DFT results

When BiScSTe2 (R3m) is calculated with MACE-MPA-0+D3(BJ) (machine-learned potential), the lowest optical phonon at the zone centre (negative if imaginary) is 41.76 cm⁻¹.

We ran PBE on magnesium metastannate (R-3, no. 148) (on the lattice of MgTiO3) and found that its lowest optical phonon at the zone centre (negative if imaginary) is 157.7 cm⁻¹.